Computed values

rhombohedral Li4BaAs2 (space group R-3m) was studied in SevenNet-l3i5 (machine-learned potential), where its shear modulus (VRH average) equals 22.35 GPa, its Hill-averaged Young's modulus equals 52.68 GPa, its C11 equals 64.85 GPa, its C12 equals 12.77 GPa, its C13 equals 7.37 GPa and its C33 equals 61.67 GPa.